Calculated properties

4H-SiC (P63mc), Fe on C's site, 4H polytype, quasi-cubic (k) C site, charge +1, 1 unpaired electron, Fe relaxed off the site, like an interstitial beside a vacancy, no free-carrier scattering, averaged over directions; HSE06 (partly with r²SCAN force constants) + T-matrix and Boltzmann transport (remark: the same calculation in r2SCAN missed its lab check on dopants that give free carriers; the defect's scattering is probably a little low; leaves out scattering by the defect's spin or reorientation; may not be converged in the phonon mesh; from a small supercell, whose images affect the defect strongly); threshold defect concentration (10% decrease in lattice thermal conductivity κ_lat, 300 K): 1.4e+18 per cm³; threshold defect concentration (50% decrease in lattice thermal conductivity κ_lat, 300 K): 2.9e+19 per cm³
cubic diamond (C), strontium substitutional (Sr_C), charge +1, 3 unpaired electrons, no free-carrier scattering; r²SCAN + T-matrix and Boltzmann transport (remark: this method missed its lab check on dopants that give free carriers; leaves out scattering by the defect's spin or reorientation); threshold defect concentration (10% decrease in lattice thermal conductivity κ_lat, 300 K): 1e+18 per cm³; threshold defect concentration (50% decrease in lattice thermal conductivity κ_lat, 300 K): 1.4e+19 per cm³
monoclinic ZrO2, hydrogen substitutional on oxygen (H_O), threefold O site, charge -1, no free-carrier scattering, averaged over directions; HSE06 (partly with r²SCAN force constants) + T-matrix and Boltzmann transport (remark: the same calculation in r2SCAN missed its lab check on dopants that give free carriers; the defect's scattering is probably a little low; the change in the bonds probably reaches beyond the atoms calculated; the host's anharmonic force constants fit less well than usual); threshold defect concentration (10% decrease in lattice thermal conductivity κ_lat, 300 K): 6.4e+19 per cm³
zinc-blende AlSb, magnesium at an interstitial site (Mg_i), charge +2, no free-carrier scattering; r²SCAN + T-matrix and Boltzmann transport (remark: this method missed its lab check on dopants that give free carriers; the defect's scattering is probably a little low); threshold defect concentration (10% decrease in lattice thermal conductivity κ_lat, 300 K): 9.9e+18 per cm³; threshold defect concentration (50% decrease in lattice thermal conductivity κ_lat, 300 K): 1.7e+20 per cm³